DFT results

* BFCl2 (Cmcm), at 6 GPa: optB88-vdW (remark: without LO-TO splitting) highest phonon wavenumber at q = 0 (without LO–TO splitting) 1187 cm-1
* ordered ZrTaSi0.5Ge0.5 (Imma, orthorhombic), under biaxial strain of +2% in the (001) plane: HSE06 (remark: without LO-TO splitting) highest phonon wavenumber at q = 0 (without LO–TO splitting) 347 cm-1